Simulation summary

CuKO$_{2}$ (#47) was studied in r2SCAN+U, harmonic, where its r2SCAN+U frequency of the lowest zone-center optical mode (imaginary reported as negative) equals 115 cm^-1, its highest Γ-point phonon frequency without LO-TO splitting (r2SCAN+U) equals 662 cm^-1, its lowest phonon frequency at cell-doubling wave vectors (r2SCAN+U, negative if imaginary) equals 53 cm^-1, its imaginary soft-mode frequency from r2SCAN with a Hubbard U correction (most negative value, 0 if none) equals 0 cm^-1, its maximum phonon frequency ω$_{max}$ calculated with r²SCAN+U equals 701 cm^-1 and its average phonon frequency (r2SCAN+U) equals 320 cm^-1.

Within harmonic phonons (r2SCAN+U, with PBEsol+U's Born charges), Cr$_{4}$La$_{3}$O$_{16}$Y (#1) is found to have a r2SCAN+U frequency of the lowest zone-center optical mode (imaginary reported as negative) of 70 cm^-1, a highest Γ-point phonon frequency without LO-TO splitting (r2SCAN+U) of 880 cm^-1, a lowest phonon frequency at cell-doubling wave vectors (r2SCAN+U, negative if imaginary) of 48 cm^-1, an imaginary soft-mode frequency from r2SCAN with a Hubbard U correction (most negative value, 0 if none) of 0 cm^-1, a maximum phonon frequency ω$_{max}$ calculated with r²SCAN+U of 932 cm^-1 and an average phonon frequency (r2SCAN+U) of 363 cm^-1.